DFT results

K2NaO(NO2) (space group No. 108) was studied in r2SCAN with spin–orbit coupling, where its energy separation of the spin-split valence bands equals 0.00 meV and its spin splitting of the conduction band equals 0.00 meV.
Within r2SCAN with spin–orbit coupling, Ba8Sb4H2O (space group No. 139) is found to have an energy separation of the spin-split valence bands of 0.00 meV, a valence-band spin-splitting strength αv of 0.00 eV Å, a spin splitting of the conduction band of 0.00 meV and a spin-splitting coefficient α for conduction electrons of 0.00 eV Å.
Within r2SCAN with spin–orbit coupling, Sn(SH)I (space group No. 12) is found to have an energy separation of the spin-split valence bands of 0.00 meV, a valence-band spin-splitting strength αv of 0.00 eV Å, a spin splitting of the conduction band of 0.00 meV and a spin-splitting coefficient α for conduction electrons of 0.00 eV Å.
Mg2NbN3 (space group No. 15) was studied in r2SCAN with spin–orbit coupling, where its energy separation of the spin-split valence bands equals 0.00 meV, its valence-band spin-splitting strength αv equals 0.00 eV Å, its spin splitting of the conduction band equals 0.00 meV and its spin-splitting coefficient α for conduction electrons equals 0.00 eV Å.
Within r2SCAN with spin–orbit coupling, BaCu4P10 (space group No. 160) is found to have an energy separation of the spin-split valence bands of 0.00 meV, a valence-band spin-splitting strength αv of 0.06 eV Å, a spin splitting of the conduction band of 0.00 meV and a spin-splitting coefficient α for conduction electrons of 0.07 eV Å.
strontium tin oxide (SrSnO3) (space group No. 11) was studied in r2SCAN with spin–orbit coupling, where its energy separation of the spin-split valence bands equals 0.00 meV, its valence-band spin-splitting strength αv equals 0.00 eV Å, its spin splitting of the conduction band equals 0.00 meV and its spin-splitting coefficient α for conduction electrons equals 0.00 eV Å.
Ba2Sb4SiS10 (space group No. 135) was studied in r2SCAN with spin–orbit coupling, where its energy separation of the spin-split valence bands equals 0.00 meV, its valence-band spin-splitting strength αv equals 0.00 eV Å, its spin splitting of the conduction band equals 0.00 meV and its spin-splitting coefficient α for conduction electrons equals 0.00 eV Å.
K2AgCdBr5 (space group No. 36) was studied in r2SCAN with spin–orbit coupling, where its energy separation of the spin-split valence bands equals 2 meV and its spin splitting of the conduction band equals 0.00 meV.
Na6MgH8 (space group No. 225) was studied in r2SCAN with spin–orbit coupling, where its energy separation of the spin-split valence bands equals 0.00 meV, its valence-band spin-splitting strength αv equals 0.00 eV Å, its spin splitting of the conduction band equals 0.00 meV and its spin-splitting coefficient α for conduction electrons equals 0.00 eV Å.
Within r2SCAN with spin–orbit coupling, C9H7NO2 (space group No. 4) is found to have an energy separation of the spin-split valence bands of 0.00 meV and a spin splitting of the conduction band of 0.00 meV.
Within r2SCAN with spin–orbit coupling, iridium(III) fluoride (IrF3) (space group No. 167) is found to have an energy separation of the spin-split valence bands of 0.00 meV, a valence-band spin-splitting strength αv of 0.00 eV Å, a spin splitting of the conduction band of 0.00 meV and a spin-splitting coefficient α for conduction electrons of 0.00 eV Å.
AgSeF5 (space group No. 9) was studied in r2SCAN with spin–orbit coupling, where its energy separation of the spin-split valence bands equals 27 meV, its valence-band spin-splitting strength αv equals 0.15 eV Å, its spin splitting of the conduction band equals 12 meV and its spin-splitting coefficient α for conduction electrons equals 0.15 eV Å.